DFT results

According to r2SCAN, tetragonal NiGe2SeTe2 in I4/mmm (remark: not the ground state; doubtful) has a mass density of 6.622 g/cc, an average nearest-neighbor distance ⟨dNN⟩ of 2.596 Å, a unit-cell parameter a of 4.051 Å, a unit-cell parameter c of 16.45 Å and an average distance from the Ni site to its 6 nearest neighbors of 2.755 Å.
At the r2SCAN level, triclinic SrCaPdNiAs4 in P1 (uniaxial strain ε = +1% along [100]) shows a unit-cell parameter a of 6.357 Å, a unit-cell parameter b of 6.266 Å, a unit-cell parameter c of 8.539 Å, a mass density of 5.989 g/cc, an average nearest-neighbor distance ⟨dNN⟩ of 2.611 Å and a minimum first-shell distance around Ca of 3.121 Å.
At the r2SCAN+rVV10 level, Pb5SnS5Te in P3m1 shows a unit-cell parameter a of 4.135 Å, a unit-cell parameter c of 22.87 Å, a mass density of 7.074 g/cc, an average nearest-neighbor distance ⟨dNN⟩ of 2.870 Å, a minimum first-shell distance around Sn of 3.011 Å and a longest Sn bond length in the first coordination shell of 3.174 Å.
At the revTPSS level, tetragonal SiZrGe2O8 in P-42m (remark: doubtful: it includes the strain energy of another functional's geometry) shows a formation energy of -2.21 eV/atom.
According to PBEsol, cubic Co7Au in Fm-3m (remark: doubtful: the cell is unstable against strain in DFT) has a G_VRH of 105.9 GPa, an E_Hill of 276.2 GPa, an elastic constant C11 of 312.2 GPa, an elastic constant C12 of 195.3 GPa, an elastic constant C44 of 157.6 GPa and a Voigt-Reuss-Hill Poisson ratio ν_VRH of 0.303.
At the r2SCAN+D3(BJ) level, monoclinic Zr2TiPtS8 in P2/m (uniaxial strain ε = +2.4% along [010]) shows an average volume per atom of 21.1 Å3/atom.
According to r2SCAN, rhombohedral MnGe3Te4 in R-3m has a formation energy of -0.13 eV/atom.
According to r2SCAN, CoNi3Pd4 in R3m (on the lattice of CoNi3Cu4) has a magnetization M of 0.67 μB/atom.
According to vdW-DF-C09, TiPdGe in Pnma (at 5 GPa) has a N(E) within ~0.4 eV of EF of 0.450 states/eV per atom.
According to PBEsol, tetragonal LaAu4Ga3 in P4/mmm has a bulk modulus B of 105 GPa.
At the PET-OMat-S (machine-learned potential) level, triclinic ordered OsAsTe0.5Se0.5 in P-1 (remark: without LO-TO splitting) shows a top zone-centre optical mode of 309 cm-1.
According to OFR2, tetragonal Y4RuNi3 in I4/mmm (I4/mmm ordered phase, 42% dissimilar pairs) (remark: doubtful: it includes the strain energy of another functional's geometry) has a configurational energy (P4/mmm ordering taken as zero) of 10.90 meV/atom.
According to SevenNet-l3i5 (machine-learned potential), orthorhombic gallium tantalate (GaTaO4) in P2_12_12 has a configurational energy (P2/c ordering taken as zero) of 36.62 meV/atom.
According to rVV10, cubic carbon diselenide (CSe2) in Pa-3 (pressurized to 6 GPa) (remark: without LO-TO splitting) has a top zone-centre optical mode of 1246 cm-1.
According to r2SCAN+D3(BJ), monoclinic C4H3Cl2NS in P2_1/c (pressurized to 3 GPa) (remark: without LO-TO splitting) has a top zone-centre optical mode of 3267 cm-1.
At the LDA level, trigonal In2SnSTe2 in P3m1 shows a N(E) within ~0.2 eV of EF of 0.337 states/eV per atom.
According to HSE06+D3, SiSe2 in P-3m1 (-2% uniaxial strain along [11-20]) has a mean strain normal to the load axis of 0.403 %.
At the r2SCAN level, tetragonal ZrPt6Ag in P4/mmm (biaxially strained by +2.4% in the (001) plane, cell otherwise fixed) (remark: doubtful) shows an E_strain of 26.27 meV/atom.
According to HSE06, tetragonal Sr3Hf2Se7 in I4/mmm (same cell size and shape as Ba3Hf2Se7) has a calculated band gap of 0.93 eV.
At the optB86b-vdW level, tetragonal Ta2Mn3Al in P4/mmm ((110) plane strained biaxially by -2.4%) shows an average volume per atom of 13.2 Å3/atom.
According to TASK, Te2SeSO8 in Cm (+0.5% uniaxial strain along [010]) has a harmonic mean of the directional hole effective masses of 3.559 m_0.
At the HSE06 level, Sc2Te2Se in Immm (remark: doubtful: it includes the strain energy of another functional's geometry) shows a formation energy of -1.58 eV/atom.
According to LDA, tetragonal carbon disulfide (CS2) in P4_2/mnm (remark: doubtful) has a harmonic mean of the directional hole effective masses of 1.189 m_0.
At the PET-OMat-S (machine-learned potential) level, orthorhombic ordered Mg0.5Cd0.5S0.5Se0.25Te0.25 in Amm2 shows an average volume per atom of 28.0 Å3/atom.